Computed values

baddeleyite (O2Zr), vacancy on the Zr sublattice, charge -3, spin 1/2, about C1 symmetry, nucleus: Zr with 7 O at 2.07 to 2.25 Å, 3.2 Å from the atom with the most spin | DD-PBE0 on HSE06 geometries (remark: this charge is never the stable one; the isotropic part is numerically unsure by about 3 MHz; the isotropic part lacks core polarization) | ⁹¹Zr isotropic hyperfine coupling constant 2.16 MHz
amorphous In-Ga-Zn oxide (In:Ga:Zn = 2:2:1), O atom (neighbours Ga at 1.85 Å (which has 4 O), In at 2.09 Å (6 O), In at 2.11 Å (6 O)), defect-free, quenched sample 4, 1 eV broadening, energy scale calibrated to ZnO's measured peak | r2SCAN with half a core hole (remark: not checked against measurements; a learned potential made the glass) | O K-edge XANES peak height (absolute cross section, peak 1 of 5) 1.06 Mb | oxygen K-edge photoabsorption cross section at peak 2 of 5 1.00 Mb | maximum cross-section of the 3rd of 5 peaks in the O K-edge absorption spectrum 1.08 Mb | oxygen K-edge X-ray absorption cross section at peak 4 of 5 0.50 Mb | oxygen K-edge X-ray absorption cross section at peak 5 of 5 0.42 Mb
adsorbed Al atom on the mixed Al–Li termination of L1_2-ordered Al3Li(111), surface reconstructed within the as-cleaved cell, lowest-energy structure found | r2SCAN meta-GGA (remark: this method missed its lab check on pure metals' adatoms; its lowest form is Al on Li's site plus Li adatom; this form of the face wouldn't be stable in equilibrium) | energy barrier to migration parallel to [10-1] 1.14 eV | E_f + Em, diffusion ∥ [10-1], stoichiometric, 300 °C 1.52 eV | ΔE_mig (∥ [10-1], relative to lowest metastable state on path) 0.82 eV | migration energy perpendicular to [10-1] 1.14 eV | ΔEf + ΔEm for diffusive transport perpendicular to [10-1], stoichiometric crystal at 300 °C 1.52 eV | ETS − E(lowest metastable state) on the migration path across [10-1] 0.82 eV
CH3N adsorbed on Si-terminated NiSi2(111) | optB88-vdW//rev-vdW-DF2 (remark: the same calculation in rev-vdW-DF2 missed its lab check) | ΔEf (vs. CH4(g), NH3(g), H2(g)) 1.17 eV
Hf0.5Zr0.5O2:Sc (12.5 cat%) in the monoclinic P21/c phase with compensating V_O on 3.12% of sites, Hf14Zr14Sc4O62 SQS supercell, one configuration, matched to the polar phase's (001) plane at +2% biaxial strain, own lowest-energy orientation | r2SCAN+rVV10 | mass density 7.397 g/cm^3 | effective phonon frequency of the polar modes 349 1/cm
interstitial Cl in amorphous In-Ga-Zn oxide (In:Ga:Zn = 1:2:1), at a site where it rests at charge -1 as a chloride ion, with Cl bonded to In at 2.57 Å, In at 2.82 Å, Fermi level at the conduction band minimum, against ½Cl2 | HSE06 hybrid DFT (remark: a learned potential made the glass; not checked against measurements; one site in one model) | charged-state formation energy (q = -1) -1.10 eV
the reaction MoCl2* → MoCl* + Cl* on Mo(110) precovered with 5.3 C per nm², 1.12 nm² cell | rev-vdW-DF2 (remark: the layer has a lower arrangement that the search missed; the layer rearranges into a higher form than its reference, and a lower one may exist) | TS Mo···Cl distance (bond cleavage) 2.97 angstrom | modulus of the imaginary harmonic frequency of the transition structure on a rigid slab 39 1/cm | net Bader charge on the adsorbate in the activated complex 0.13 e | zero-point energy correction to the forward activation energy 0.00 eV
reaction CpH* → (Cp)* + H* on Si-terminated TiSi(210) (axes b < c < a) | optB88-vdW//rev-vdW-DF2 (remark: the same calculation in rev-vdW-DF2 missed its lab check; the saddle is mainly another motion than the bond's breaking) | forward activation barrier from the adsorbed reactant 0.29 eV | transition-state energy relative to the gas-phase reactant -0.64 eV
amorphous indium gallium zinc oxide with an atomic ratio of In:Ga:Zn = 4:1:1, Ga atom (neighbours O at 1.89, 1.96, 1.96 and 1.99 Å; H at 1.62 Å; nearest metal In at 3.21 Å; 1.62 Å from the defect) at an O vacancy holding two H (charge 0; as two H on metals; the missing O was bonded to 3 In and 1 Ga; nearest metals In at 2.2 Å, In at 2.2 Å, In at 2.2 Å, Ga at 2.3 Å and In at 3.1 Å) | r2SCAN meta-GGA (remark: such values missed their lab check; a learned potential made the glass) | gallium-71 quadrupolar coupling C_Q -20.1 MHz | electric field gradient asymmetry parameter 0.29
Ir(CH2CHCH2)2(CH2CHCH)* → Ir(CH2CHCH2)2* + CH2CHCH* step on the Si-terminated IrSi(011) surface, indexed with b < a < c | harmonic transition-state theory on optB88-vdW//rev-vdW-DF2 (remark: the same calculation in rev-vdW-DF2 missed its lab check on barriers) | log10 k_fwd (s⁻¹) at 200 °C 1.4 | log10 k_fwd (s⁻¹) at 300 °C 3.1 | log10 k_fwd (s⁻¹) at 400 °C 4.3 | log10 of the reverse rate constant in s⁻¹ at 300 °C, per site at unit coverages -1.0
bare a-InGaZnO4 surface, C atom (in CH3; bonded to 3 H, and to O of the surface) of reacted AlMe2Cl (split into CH3AlCl (on O) and CH3 (on O)), areal coverage of 0.86 per square nanometer | r2SCAN on r2SCAN+rVV10 geometries (remark: one small patch, and a learned potential made the glass; other products may be lower) | ground-state QTAIM charge of C 0.45 e | Q_Bader of C (final state, incl. core-hole charge) -0.57 e | adsorbate Bader electron gain in the core-hole state (overstates charge transfer) 0.60
CoAl (Pm-3m) | DFT (PBEsol) (remark: not checked against measurements) | bulk ballistic conductance per unit area along [010] at 300 K 0.486 ×10¹⁵ S/m²
SiMe3(NHSiMe3) adsorbed on bare Rh(111), coverage 1.01 per nm², intact | r2SCAN+rVV10 (remark: this method missed its lab check; at best metastable, as a reacted form is lower in r2SCAN+rVV10) | binding energy to the surface (negative if bound) -1.13 eV
splitting of Al(CH3)I* into co-products AlI* and CH3* on the (111) face of copper | RPBE//rev-vdW-DF2 (remark: this method puts whole depositions too far uphill; a bond is so stretched that an adsorbate may be little more than its pieces) | ΔE_rxn (species adsorbed separately) 0.83 eV
gas-phase reaction cyclo[CH(CH2CH3)CH2CH2CH2CH2CH2] → cyclo[CH(CH2CH3)CH2CH2CH2CHCH] + H2 | r2SCAN+rVV10//PBE0-D3(BJ) (remark: not checked against measurements) | heat of reaction, ΔH, at 298 K 124.0 kJ/mol
Ti at the (11-24)[1-100] symmetric tilt grain boundary of hcp Ru, area per solute atom of 0.65 nm² | r2SCAN meta-GGA (remark: not checked against measurements; the host has moments that may be an artifact) | ΔE_seg,FS from substitutional bulk Ru, minimum-energy site on either fracture surface, negative if bound -0.83 eV
gaseous Hf(OMe)4, name: tetramethoxohafnium | ωB97X-D3(BJ) | zero-point energy correction 4.519 eV
amorphous SiO2 with 4.1 OH per nm², reaction [C2H3O2]* + Ti(NMe2)4 → NMe2* + [C2H3O2]Ti(NMe2)3 (Ti(NMe2)4 = tetrakis(dimethylamido)titanium) at a full inhibitor layer of acetic acid (bound by AcOH + OH* → C2H3O2* + H2O; 3.4 per nm²), 1.45 nm² cell | r2SCAN+rVV10 (remark: not checked against measurements; one patch of a glass that a learned potential made; the separated products may be too high; the slab has a lower form) | reaction energy including product desorption, relative to the separated reactants -0.65 eV
gaseous PtCl⁻, singlet, anion of: platinum monochloride | ωB97X-D3(BJ) | zero-point energy correction 0.022 eV | ωe 353 1/cm
BN (F-43m), vacancy of B next to a vacancy of N, charge -1, spin 1/2, about Cs symmetry, nucleus: N with 4 B at 1.56 to 1.59 Å, 2.45 Å from the atom with the most spin, mean of 2 alike | DD-PBE0 on HSE06 geometries | ¹⁴N isotropic hyperfine coupling constant 7.35 MHz | nitrogen-14 anisotropic hyperfine parameter (A∥ − a)/2 2.42 MHz | ¹⁴N quadrupole coupling constant e²qQ/h 0.17 MHz | atomic spin population (Voronoi partitioning) 0.038 electrons
single Mo adatom on 1 ML pseudomorphic Nb/W(110) | RPBE (remark: not checked against measurements; the added element's arrangement is assumed) | activation energy for adatom hopping along the easiest direction 0.341 eV
rutile TiO2 with 2 N for O and 1 O vacancy in 8 formula units, lowest arrangement found, stress-free, space group Imm2, the ideal rutile cell's axes a ≤ b | PBEsol on r2SCAN+rVV10 geometries (remark: this method missed its lab check) | optical dielectric constant ε_opt (E ∥ a) 6.94 | clamped-ion permittivity along the b axis 6.94 | high-frequency relative permittivity parallel to the c axis 8.41
the aqueous cleavage of the Si-C bond of Si(OSiH3)2(OH)-CH3 (a cluster model of a low-k organosilicate) by OH⁻, 3 further explicit waters, etchant at 1 mol/L, associative path | r2SCAN-D4/SMD//B3LYP-D4 (remark: this method missed its lab check; the change with temperature is unreliable) | common logarithm of the transition-state theory (TST) rate per bond per second in 1 molar etchant at 80 °C -7.9
amorphous In-Ga-Zn oxide (In:Ga:Zn = 4:2:3), Zn atom (bonded to 5 O; 2.31 Å from the defect) at interstitial H (charge -1; as a hydroxyl; nearest metals Zn at 2.3 Å, Zn at 2.3 Å, Zn at 2.5 Å, In at 2.7 Å and In at 3.1 Å) | HSE06 on r2SCAN geometries (remark: such values missed their lab check; a learned potential made the glass; it may ionize in a larger cell; metals trap two of the electrons, and in HSE06 such forms are almost never as stable as charge +1) | C_Q (e²qQ/h) of ⁶⁷Zn 10.8 MHz
the gas-phase abstraction Ir(MeCp)(chd) + CH3 → Ir(cyclo[CH2CHCHCHCHCH])(MeCp) + CH4, chd: 1,3-cyclohexadiene | PW6B95-D3(BJ)//ωB97X-D3(BJ) (remark: the same calculation in ωB97M-V missed its lab check on transition metals' reaction enthalpies) | reaction enthalpy ΔHr (298 K) -73.3 kJ/mol
the (40-43) twin boundary in WC-type WC | PBEsol + Landauer transport (remark: the same calculation in r2SCAN missed its lab check on pure metals' clean boundaries) | RA 4.59 fΩ m² | average reflection probability R 58.4 % | area-normalised Landauer conductance, G/A 0.1275 ×10¹⁵ S/m²
clean TiN(100) versus amorphous SiO2 with a surface OH density of 4.1 per nm², initial uptake of bis(cyclopentadienyl)ruthenium after the inhibitor (dimethylamino)trimethylsilane (100 Pa; a full layer wherever it stays), precursor partial pressure 10 Pa | transition-state theory on rev-vdW-DF2//r2SCAN+rVV10 (no better than guessing on published processes) (remark: this method missed its lab check on sticking probabilities; first steps on ideal surfaces, not a film's selectivity; one patch of a glass that a learned potential made; the limits are for a further step that takes 1 s or no time; the slab has a lower form; this approach missed its lab check on selectivity; uptake on SiO2 may be too high; uptake on TiN(100) may be too high) | lower end of the estimated range of log10 of the TiN(100) versus SiO2 uptake-rate ratio at 150 °C 34.0 | lower end of the estimated range of log10 of the TiN(100) versus SiO2 uptake-rate ratio at 250 °C 27.7 | upper estimate of the log10 relative uptake rate, TiN (100) versus SiO2, at 150 °C 39.1 | upper estimate of the log10 relative uptake rate, TiN (100) versus SiO2, at 250 °C 31.8
aqueous oxidation of the Ge-Ge bond of GeH2(GeH3)-GeH3 (a cluster model of germanium) by H2O2 with HF, 3 more explicit waters, c(etchant) = 1 mol/L, etchant preassembled, oxidation in one step | ωB97M-V/SMD//B3LYP-D4 (remark: this method missed its lab check; B3LYP-D4 and ωB97M-V disagree, so the saddle may be misplaced; probably too high, as this functional overestimates saddles with a long O-O bond; ωB97M-V's barriers for Ge and SiGe are far above those from measured etch rates) | gas-phase electronic contribution to ΔG‡ at 25 °C 120.7 kJ/mol | implicit-solvent correction to the activation free energy at 25 °C 4.8 kJ/mol | ΔZPVE term in ΔG‡ (25 °C) -6.0 kJ/mol | thermal correction to ΔH‡ at 25 °C (ZPE not included) 1.8 kJ/mol | entropy correction (-TΔS) to the Gibbs activation energy at 25 °C 49.5 kJ/mol
Si2N2O with an amorphous structure, reaction Si-O + HF → Si-F + H-O of one molecule with one Si-O bond, in the final state after cleaving one typical 1.64 Å bond of a 114° Si–O–Si bridge, attacked Si center with 1 O and 3 N ligands, leaving O linked to 2 Si | r2SCAN+rVV10 (remark: a learned potential made the glass; the attacked bond doesn't fully break) | interatomic distance from the attacked Si center to the leaving-group O 1.84 angstrom | separation between the Si under attack and the incoming molecule's F 1.73 angstrom | separation between the incoming molecule's F and the transferred H 3.22 angstrom | distance of the transferred hydrogen atom from the leaving oxygen atom 1.07 angstrom
amorphous indium-zinc oxide (1:1 In:Zn), H atom (neighbours In at 1.86 Å (which has 5 O), In at 2.21 Å (4 O); nearest O at 2.59 and 2.79 Å) at an O vacancy holding one H (charge +1; as H on metal; the missing O was bonded to 4 In; nearest metals In at 2.1 Å, In at 2.2 Å, In at 2.8 Å, Zn at 3.2 Å and In at 3.2 Å) | r2SCAN meta-GGA (remark: such values missed their lab check, which had only other elements; a learned potential made the glass; includes a lasting rearrangement of the glass) | electric quadrupole coupling constant C_Q of the ²H nucleus 0.035 MHz | electric field gradient asymmetry parameter 0.50
4H-SiC (P63mc), vacancy of C next to interstitial H, in its lowest form at each charge | HSE06 hybrid DFT (remark: not checked against measurements) | relaxation volume in charge state 0 1.4 Å3 | dE_f/dε for biaxial strain in the (001) plane, tension positive, q = 0 69 meV/% | lowest slope of formation energy vs. tensile strain among defect orientations, uniaxial stress along [100], charge 0 -36 meV/% | strain derivative of the defect formation energy for uniaxial stress along [100] (tensile strain positive), charge state 0, maximum over defect orientations 154 meV/%
Ga2Ni6Y3 (No. 229), structure optimized with r2SCAN | HSE06 hybrid DFT | average Fermi velocity 3.00 ×10⁵ m/s